Simulation summary

## YZrSb in I4/mmm, No. 139
r2SCAN+D3(BJ)-ATM results
D(E) averaged from about 0.4 eV below to about 0.4 eV above E_F: 0.894 states/eV per atom

## AuCu3-type UPb3 in Pm-3m, No. 221
DFT-HSE06 results
remark: not the ground state
D(E) averaged from about 0.4 eV below to about 0.4 eV above E_F: 0.502 states/eV per atom
spin polarisation in the vicinity of the Fermi level: 4.10 %
highest spin moment of any atom: 2.716 μB
experiment: ordered moment = 1.7 μB (AuCu3 type, for U, neutron diffraction or Mössbauer)

## Ag6Zn6Sn in C2/m, neutral Zn vacancy (site 2 of 3), 26-atom cell
SCAN+rVV10 results
D(E) averaged from about 0.4 eV below to about 0.4 eV above E_F: 0.283 states/eV per atom

## RuRh3 in I4/mmm, neutral Rh-on-Ru antisite, 32-atom cell
MS0 results
D(E) averaged from about 0.4 eV below to about 0.4 eV above E_F: 1.113 states/eV per atom

## Ca2AuCuP2 in P-6m2, No. 187
r2SCAN+SOC results
remark: doubtful: the average over energy may be far from the value at the Fermi level itself, and can even change the other way
D(E) averaged from about 0.4 eV below to about 0.4 eV above E_F: 0.220 states/eV per atom

## MoNbAs3 in C2/m, No. 12, Ge atom occupying an As lattice site (Ge_As) (next to 3 Mo and 1 Nb), substituted fraction x = 1/18
DFT-HSE06 results
D(E) averaged from about 0.4 eV below to about 0.4 eV above E_F: 0.333 states/eV per atom

## W2C in P-31m, No. 162, Sc atom occupying a W lattice site (Sc_W), substituted fraction x = 1/18
DFT-r2SCAN results
D(E) averaged from about 0.4 eV below to about 0.4 eV above E_F: 0.475 states/eV per atom

## Hf3WPd4Si4 in Pm, No. 6
DFT-HSE06 results
D(E) averaged from about 0.4 eV below to about 0.4 eV above E_F: 0.335 states/eV per atom

## 2H-TaSe2 in P63/mmc
TM results
D(E) averaged from about 0.4 eV below to about 0.4 eV above E_F: 0.643 states/eV per atom

## TaVCr2W2Mo2 in P-4m2, No. 115
DFT-r2SCAN results
D(E) averaged from about 0.4 eV below to about 0.4 eV above E_F: 0.521 states/eV per atom
enthalpy of mixing ΔH_mix from the P-4m2 end members TaVW4Mo2 and TaVCr4Mo2: 40.27 meV per atom

## W2FeB2 in P4/mbm, No. 127, C atom occupying a B lattice site (C_B), substituted fraction x = 1/12
vdW-DF-cx results
D(E) averaged from about 0.4 eV below to about 0.4 eV above E_F: 0.537 states/eV per atom
spin polarisation in the vicinity of the Fermi level: -29.53 %
cell spin magnetic moment: 9.595 μB
highest spin moment of any atom: 1.574 μB

## ScNi8Au3 in R3m, No. 160, neutral antisite Sc on the Au sublattice (Sc_Au) (next to 3 Au, 12 Ni and 1 Sc), 36 atoms per supercell
vdW-DF-cx results
remark: doubtful: the average over energy may be far from the value at the Fermi level itself, and can even change the other way
D(E) averaged from about 0.4 eV below to about 0.4 eV above E_F: 1.036 states/eV per atom

## Hf2NbAl in P4/mmm
optPBE-vdW results
D(E) averaged from about 0.4 eV below to about 0.4 eV above E_F: 1.021 states/eV per atom

## CuAl2O4 in I41/amd, No. 141
PBEsol+SOC results
D(E) averaged from about 0.4 eV below to about 0.4 eV above E_F: 0.489 states/eV per atom
highest spin moment of any atom: 0.630 μB
largest magnitude of the atomic orbital moment μ_L: 0.137 μB

## NbS in P-3m1, Ti substituting for Nb, 1 in 18
SG4 results
D(E) averaged from about 0.4 eV below to about 0.4 eV above E_F: 0.602 states/eV per atom

## CaMgTi4O8 in Amm2
AM05+U results
D(E) averaged from about 0.4 eV below to about 0.4 eV above E_F: 0.426 states/eV per atom

## RuCo2Al3 in P4/mmm, No. 123
DFT-r2SCAN results
D(E) averaged from about 0.4 eV below to about 0.4 eV above E_F: 0.419 states/eV per atom

## ZrTi3Ru2 in P4/mmm, No. 123, Mg atom occupying a Ti lattice site (Mg_Ti) (13-fold site), substituted fraction x = 1/12
SCAN results
D(E) averaged from about 0.4 eV below to about 0.4 eV above E_F: 0.701 states/eV per atom

## SrCuP in P-6m2, No. 187, Ba atom occupying a Sr lattice site (Ba_Sr), substituted fraction x = 1/8
optB88-vdW results
D(E) averaged from about 0.4 eV below to about 0.4 eV above E_F: 0.250 states/eV per atom

## SrCu2O3 in Cmmm, No. 65, F atom occupying an O lattice site (F_O) (3-fold site), 16.7% F substitution
DFT-r2SCAN results
D(E) averaged from about 0.4 eV below to about 0.4 eV above E_F: 0.304 states/eV per atom

## alpha′-Ag3In in Pm-3m, No. 221, Ni atom occupying an Ag lattice site (Ni_Ag), 16.7% Ni substitution
DFT (LDA) results
D(E) averaged from about 0.4 eV below to about 0.4 eV above E_F: 0.401 states/eV per atom

## Al4Hf2ZrC6 in R3m, No. 160, Pb atom occupying an Al lattice site (Pb_Al) (site 3 of 4), substituted fraction x = 1/16
rev-vdW-DF2 results
D(E) averaged from about 0.4 eV below to about 0.4 eV above E_F: 0.121 states/eV per atom

## Rh5NiIn6 in P2/m
r2SCAN+rVV10 results
D(E) averaged from about 0.4 eV below to about 0.4 eV above E_F: 0.395 states/eV per atom

## BaIr2Ga3 in Cmcm, No. 63, Al atom occupying a Ga lattice site (Al_Ga) (6-fold site), substituted fraction x = 1/12
WC results
D(E) averaged from about 0.4 eV below to about 0.4 eV above E_F: 0.438 states/eV per atom